{"compound": "Fe3CoMnNi", "space_group": "P4mm", "system": "+1.6% biaxial strain in the (001) plane", "method": "PBEsol", "a-axis length [Å]": 2.848, "unit cell dimension c [Å]": 8.189, "density [g/cm³]": 8.500, "nearest-neighbor distance averaged over all atoms [Å]": 2.422, "minimum first-shell coordination distance d_min of Mn [Å]": 2.405, "maximum distance from Mn to its first-shell neighbors [Å]": 2.440}